Calculated properties

When MgScHfN3 (space group P3112) is calculated with r²SCAN, the elastic shear modulus is 160 GPa and the tensile modulus is 382 GPa.

We ran r²SCAN+rVV10 on CsAg2VO4 (space group I-42m) and found that its splitting between the lowest and next conduction bands at the conduction band minimum is 1.16 eV, its minimum splitting between the top two valence bands near the VBM is 0.45 eV, its hole effective mass in the lightest direction is 0.87 mₑ, its maximum eigenvalue of the hole effective-mass tensor is 2.29 mₑ, its abs(E_v↑ − E_v↓) is 0.00 eV and its VB1–VB2 splitting at the VBM is 0.76 eV.

When Mn2Cu2Sn3 (1 0 1) (space group Pnma) (slab: large) is calculated with RPBE, the energy of hydrogen adsorption with the revised Perdew–Burke–Ernzerhof (RPBE) functional is -0.18 eV, the energy of sulfur adsorption with the revised Perdew–Burke–Ernzerhof (RPBE) functional is -0.95 eV and the RPBE adsorption energy of H relative to that of S is 0.77 eV.

When Pd5AgSe (space group P4/mmm) is calculated with r²SCAN, the mass per unit volume is 10.53 g cm⁻³, the energy relative to competing phases is 2 meV atom⁻¹, the E_coh is 3.84 eV/atom and the total DOS at the Fermi energy is 0.38 per eV per atom.

When Pt4Si3As (1 0 -1) (space group P21) is calculated with PBEsol, the surface energy σ is 0.85 J m-2.

We ran r²SCAN+rVV10 on Cs2Ir9Al7Sb2 (space group P4/nmm) and found that its cell volume per atom is 20.4 Å³/atom.

When bcc Hf (1 0 0) is calculated with r²SCAN, the work function φ is 3.23 eV. Experimentally, Hf (Im-3m) has a work function of 3.53 eV (above the allotropic transition point).

When Ba3Bi2O8 (space group R-3m) is calculated with r²SCAN, the cell volume per atom is 18.6 Å³/atom.